| compound | space group | case | functional | remark | result |
|---|---|---|---|---|---|
| cubic diamond (C) | - | single vacancy adjacent to substitutional Mg (VC–MgC), charge -1, spin 3/2, about C2h symmetry, nucleus: C with 4 C at 1.49 to 1.55 Å, 1.49 Å from the atom with the most spin, mean of 4 alike | HSE | the ground state is unsure | A_iso(¹³C) -5.33 MHz; ¹³C anisotropic hyperfine parameter b (A∥ = a + 2b) 0.41 MHz; net spin within the atom's Voronoi cell -0.005 electrons; integrated s spin density inside the atomic PAW sphere -0.003 electrons; site-projected net spin of p character (PAW sphere) -0.009 electrons |
| 4H-SiC | P63mc | vanadium (V, which isn't a vacancy) on Si's site next to interstitial H, 4H polytype, charge -1, spin 1/2, on the hexagonal site of Si, about Cs symmetry, nucleus: C with 3 Si at 1.85 Å and 1 V at 2.07 Å, 2.07 Å from the atom with the most spin | r²SCAN on HSE06 geometries | in a test radical the isotropic part was over 25% off the all-electron value | A_iso(¹³C) -10.3 MHz; ¹³C anisotropic hyperfine parameter b (A∥ = a + 2b) -1.47 MHz |
| m-ZrO2 | - | Y at the Zr position adjacent to C at the O position (YZr–CO), charge +2, spin 1/2, on the O site with 3 Zr at a mean 2.09 Å, about C1 symmetry, nucleus: C with 2 O at 1.37 to 1.40 Å, 2 Zr at 2.31 to 2.54 Å and 1 Y at 2.67 Å, part of the defect and with the most spin | HSE | - | A_iso(¹³C) 77.5 MHz; ¹³C anisotropic hyperfine parameter b (A∥ = a + 2b) 55.7 MHz; net spin within the atom's Voronoi cell 0.513 electrons; integrated s spin density inside the atomic PAW sphere 0.020 electrons; site-projected net spin of p character (PAW sphere) 0.274 electrons |
| α-Al2O3 | R-3c, #167 | Mg at the Al position adjacent to C at the Al position (MgAl–CAl), charge +1, spin 1/2, about C1 symmetry, nucleus: C with 3 O at 1.29 to 1.30 Å, part of the defect, 2.85 Å from the atom with the most spin | r²SCAN on HSE06 geometries | in a test radical the isotropic part was over 25% off the all-electron value | A_iso(¹³C) 0.04 MHz; ¹³C anisotropic hyperfine parameter b (A∥ = a + 2b) 0.78 MHz |